{"formula": "H2 Ir1 La1", "sg": "Cmcm, No. 63", "case": "element: H", "xc": "PET-MAD, harmonic (on a structure that the potential relaxed and DFT didn't)", "lowest Γ-point optical phonon frequency from a machine-learned potential (negative if imaginary) [cm⁻¹]": 82, "highest zone-centre mode wavenumber from an ML force field neglecting LO/TO splitting [cm⁻¹]": 1768, "MLIP-predicted frequency of the softest cell-doubling mode (negative for an unstable mode) [cm⁻¹]": 39, "most negative phonon frequency (MLIP, 0 if no imaginary modes) [cm⁻¹]": 0, "highest phonon wavenumber calculated with a machine-learning force field [cm⁻¹]": 1771, "average vibrational frequency calculated with a machine-learned force field [cm⁻¹]": 624}
{"formula": "Al2 As4 Ba3", "sg": "Pnma, No. 62", "xc": "a learned potential, harmonic, on a structure that the potential relaxed and DFT didn't", "lowest Γ-point optical phonon frequency from a machine-learned potential (negative if imaginary) [cm⁻¹]": 42, "highest zone-centre mode wavenumber from an ML force field neglecting LO/TO splitting [cm⁻¹]": 378, "MLIP-predicted frequency of the softest cell-doubling mode (negative for an unstable mode) [cm⁻¹]": 28, "most negative phonon frequency (MLIP, 0 if no imaginary modes) [cm⁻¹]": 0, "highest phonon wavenumber calculated with a machine-learning force field [cm⁻¹]": 380, "average vibrational frequency calculated with a machine-learned force field [cm⁻¹]": 152}